First-principles data

| Formula | Space group | Case | Theory | Remark | Result | observed |
|---|---|---|---|---|---|---|
| CaZn2GaSi(100) slab | I-4m2, #119 | 8.0 Å thick film | HSE06 | - | work function 3.99 eV | - |
| hcp Ni | P63/mmc | - | LDA | - | net moment 0.57 μB/atom | Ni (Fm-3m): saturation moment per atom = 0.606 μB (at absolute zero) |
| WV2O5N | Pc | far pair | HSE06 | - | density of states within about 0.4 eV of the Fermi level 0.015 states/eV per atom; net spin moment of the cell 6 μB; largest spin moment on one atom 1.452 μB | - |
| Pb8SSe6Te | Cmmm | neutral Se vacancy (site 2 of 2), 32-atom cell, from the pure elements | r2SCAN-L | doubtful: it includes the strain energy of another functional's geometry | defect formation energy 2.49 eV | - |
| Li2ReO3 | R-3c, #167 | Li_{Re}^{0} center, 48 atoms per supercell | PBEsol | doubtful | density of states within about 0.4 eV of the Fermi level 0.297 states/eV per atom; spin polarisation near the Fermi level 25.45 %; net spin moment of the cell 0.243 μB; largest spin moment on one atom 0.937 μB | - |
| Zr3Rh2AuAl3(10-10) slab | P-62m, #189 | 18.8 Å thick film | PBEsol | - | density of states within about 0.2 eV of the Fermi level 0.567 states/eV per atom | - |
| LuAg4 | I4/m, #87 | - | PBEsol | - | theoretical band gap 0.00 eV | - |
| Pd5Cu2Sb | Fmmm, #69 | Zn_{Cu} center, 1-in-8 replacement | PBEsol | - | substitution energy -1.08 eV | - |
| Y2Cu2Ga(010) slab | C2/c, #15 | 10.8 Å thick film | rMS-RPBEl | - | work function 3.17 eV | - |
| La2Cu2Ga | P4/mbm, #127 | - | N12 | - | density of states within about 0.2 eV of the Fermi level 0.769 states/eV per atom | - |
| Cs2Hg3I8 | P1, #1 | Tl_{Cs} center, 1-in-4 replacement | SevenNet-l3i5 (machine-learned potential) | - | substitution energy 1.97 eV | - |
| HfGeS(100) slab | P4/nmm, #129 | 3.6 Å thick film | HSE06 | - | theoretical band gap 0.00 eV | - |
| vanadium(III) chloride | R-3, #148 | two-dimensional crystal, 1-layer-thick film | rev-vdW-DF2 | - | work function 5.97 eV | - |
| marcasite-type NiSe2 | Pnnm | - | MS-PBEl | - | theoretical band gap 0.00 eV | - |
| MgCd3ZnS3Se2 | Cm | - | HSE06 | - | energy of formation -0.93 eV/atom | - |
| Fe3Ni(010) slab | Immm, #71 | 9.8 Å thick film | mBEEF | - | density of states within about 0.2 eV of the Fermi level 0.751 states/eV per atom; spin polarisation near the Fermi level -59.68 %; largest spin moment on one atom 2.928 μB | - |
| Cd4Zr3ScBi4 | I-42m, #121 | - | MACE-MPA-0 (machine-learned potential) | - | volume 25.6 Å³/atom | - |
| ZrPdAg | P4/nmm, #129 | W_{Zr} center, 1-in-8 replacement | r2SCAN | - | density of states within about 0.4 eV of the Fermi level 0.445 states/eV per atom | - |
| RbAu3Se2 | P-3m1, #164 | - | HSE06 | - | shear modulus (Hill average) 3.74 GPa; Young's modulus (Hill average) 9.86 GPa; elastic constant C11 15.69 GPa; elastic constant C12 8.89 GPa; elastic constant C13 6.64 GPa; elastic constant C33 9.67 GPa | - |
| GaAl3N3Sb | - | neutral Al vacancy (site 3 of 3) in a sheet, 32-atom cell | HSE06 | doubtful | work function 4.58 eV | - |
| Mg5Pd | P4/mmm, #123 | Mg_{Pd}^{0} center, 24 atoms per supercell | PBEsol | - | density of states within about 0.4 eV of the Fermi level 0.395 states/eV per atom | - |
| chalcopyrite silver indium selenide(110) slab | - | 8.6 Å thick film | SCAN | doubtful: it includes the strain energy of another functional's geometry | surface energy 0.35 J/m2 | - |
| ZnSiO3 | Pnma | (100) surface, 9.8 Å film | r2SCAN+rVV10 | - | ionization energy 6.66 eV | - |
| KSnH | P2_1/m, #11 | - | r2SCAN | - | volume 27.7 Å³/atom | - |
| Nb4AlSnC2 | P-6m2 | Si substituting for C, 1 in 8 | r2SCAN | - | lattice constant a 3.226 Å; lattice constant c 13.88 Å; mean distance from the doped site to its 6 nearest neighbours 2.377 Å; change in volume per atom 2.808 % | - |
| Li3CuCl4 | R3m | (11-20) surface, 9.5 Å film | HISS | - | theoretical band gap 4.83 eV | - |
| Ba2Pt4NiGe3 | P-4m2, #115 | Vac_{Ge}^{0} center (4-fold site), 30-atom cell, chemical potentials of the pure elements | r2SCAN | - | defect formation energy 1.51 eV | - |
| Sr2CaPdAl3Ge2 | Amm2, #38 | - | HSE06 | - | energy of formation -0.60 eV/atom | - |
| V2Ir3Zn | P4/mmm, #123 | - | HSE06 | - | theoretical band gap 0.00 eV | - |
| WCr4Al | F-43m, #216 | He_{i}^{0} center, 24-atom cell, chemical potentials of the pure elements | PBEsol | - | defect formation energy 4.85 eV | - |
| Rb2NaMnH6 | P-3m1, #164 | - | HISS | doubtful: differences from other cells or methods may come from unequal k-meshes, smearings or other settings | largest spin moment on one atom 1.757 μB | - |
| CaAl2Se4 | I422, #97 | - | SCAN | doubtful | hole mass (harmonic mean over directions) 1.010 m_e | - |